Calculated properties

Task: estimate the r2SCAN result for Y3AsSe2 (#71).
Answer: g(EF) 0.39 per eV per atom

Q: What does r2SCAN give for YRh8P2 (#12)?
A: The elastic constant C11 is 297 GPa, the elastic constant C12 is 158 GPa, the elastic constant C13 is 189 GPa, the elastic constant C22 is 308 GPa, the elastic constant C23 is 176 GPa and the elastic constant C33 is 330 GPa.

Task: estimate the r2SCAN+rVV10 result for C13H14FIN2 (#2).
Answer: average Bader volume of C 10.3 Å^3, average Bader volume of H 6.5 Å^3, average Bader volume of N 13.0 Å^3, average Bader volume of I 42.1 Å^3 and average Bader volume of F 17.1 Å^3

Q: What does HSE06 give for PbCrO4 (#14)?
A: The calculated minimum vertical gap between the valence and conduction bands is 2.94 eV, the calculated band gap including spin-orbit coupling is 2.76 eV and the calculated direct band gap with SOC is 2.85 eV.
As measured, PbCrO4 (P21/c) has a band gap of 2.3 eV.

Q: What does r2SCAN+U+rVV10 give for KLiCo2Cl6 (#15)?
A: The electric field gradient Vzz at K is 0.70 ×10²¹ V/m², the asymmetry parameter η of the K EFG tensor is 0.25, the unsigned quadrupole coupling constant (QCC) of K is 1.02 MHz, the frequency of the uppermost K NQR line is 0.515 MHz, the electric field gradient Vzz at Li is 0.111 ×10²¹ V/m² and the asymmetry parameter η of the Li EFG tensor is 0.85.

Q: What does r2SCAN+rVV10 give for Rb3Ge2Cl7 (#139)?
A: The m*_DOS (electrons) is 0.96 m_0, the CB effective density of states at 300 K is 2.4e+19 cm⁻³, the energy separation to the next conduction band is 0.00 eV, the hole effective mass mh* is 0.17 m_0, the hole density-of-states effective mass is 0.50 m_0 and the valence band effective density of states Nv at 300 K is 9e+18 cm⁻³.

Task: estimate the r2SCAN+U+rVV10 result for NiSO3·6H2O (#146).
Answer: H–O nearest-neighbor distance 0.98 Å, S–O nearest-neighbor distance 1.54 Å and Ni–O nearest-neighbor distance 2.04 Å

Task: estimate the r2SCAN+rVV10 result for Hg2UCl5 (#139).
Answer: g(EF) 0.19 per eV per atom

Q: What does r2SCAN+rVV10 give for Ba4Bi2S (#139)?
A: The electron band mass is 0.39 m_0.

Task: estimate the r2SCAN result for YPd7Si2 (I4/mmm).
Answer: absorption cross section per particle volume (C_abs/V) for a small sphere immersed in water, 400 to 700 nm 14 μm²/μm³ and absorption cross section per particle volume (C_abs/V) for a small sphere immersed in water, 700 to 1350 nm 6.5 μm²/μm³

Q: What does r2SCAN give for HfAu4 (Pnma)?
A: The elastic constant C44 is 29.2 GPa, the elastic constant C55 is 45.4 GPa and the elastic constant C66 is 35.9 GPa.

Q: What does r2SCAN+rVV10 give for C7H6BFO3 (P-1)?
A: The ⟨q_Bader⟩(C) is 0.11 e, the ⟨q_Bader⟩(H) is 0.28 e, the ⟨q_Bader⟩(B) is 2.30 e, the ⟨q_Bader⟩(O) is -1.37 e and the ⟨q_Bader⟩(F) is -0.69 e.